DFT results

Ca-Ti-Ir compound CaTi2Ir2 in I4/mmm, under an applied pressure of 7.5 GPa | SevenNet-l3i5 (machine-learned potential) (remark: without LO-TO splitting) | ω_max(Γ): 259 cm⁻¹
sodium silver gallium chloride (NaAg2GaCl6) in R3 | HSE06 | E_form: -1.09 eV atom⁻¹
zirconium aluminum germanide (ZrAl2Ge) in I4/mmm | LDA | N(E) within ~0.2 eV of EF: 0.408 states/eV per atom | ⟨vF⟩: 5.076 10⁵ m/s
NaPtPS4 in I4/mcm, under an applied pressure of 1 GPa | LDA | volume per atom: 20.4 Å³ per atom